Computed values

TmCoIn<sub>5</sub> (P4/mmm) by r2SCAN meta-GGA -> mean phonon frequency (Tm) 98 cm-1, mean phonon frequency (Co) 169 cm-1, mean phonon frequency (In) 110 cm-1
AgBi4F13 (I-4) by r2SCAN meta-GGA -> mean phonon frequency (Ag) 75 cm-1, mean phonon frequency (Bi) 104 cm-1, mean phonon frequency (F) 255 cm-1
CuHg<sub>2</sub>AlTe<sub>4</sub> (Pmn2<sub>1</sub>) by r2SCAN+rVV10 -> mean phonon frequency (Cu) 121 cm-1, mean phonon frequency (Hg) 60 cm-1, mean phonon frequency (Al) 275 cm-1, mean phonon frequency (Te) 112 cm-1
SrTe<sub>3</sub>O<sub>8</sub> (P4<sub>2</sub>/m) by r2SCAN meta-GGA -> mean phonon frequency (Sr) 123 cm-1, mean phonon frequency (Te) 206 cm-1, mean phonon frequency (O) 433 cm-1
Ir<sub>3</sub>S<sub>8</sub> (R-3) by r2SCAN meta-GGA -> mean phonon frequency (Ir) 153 cm-1, mean phonon frequency (S) 319 cm-1
Tm<sub>4</sub>RhIn (F-43m) by r2SCAN meta-GGA -> mean phonon frequency (Tm) 91 cm-1, mean phonon frequency (Rh) 113 cm-1, mean phonon frequency (In) 104 cm-1
Ca<sub>2</sub>W<sub>3</sub>O<sub>8</sub> (Cm) by r2SCAN+U -> mean phonon frequency (Ca) 232 cm-1, mean phonon frequency (W) 200 cm-1, mean phonon frequency (O) 470 cm-1
AgB<sub>4</sub>O<sub>6</sub>F (C2) by r2SCAN+rVV10 -> mean phonon frequency (Ag) 78 cm-1, mean phonon frequency (B) 909 cm-1, mean phonon frequency (O) 581 cm-1, mean phonon frequency (F) 331 cm-1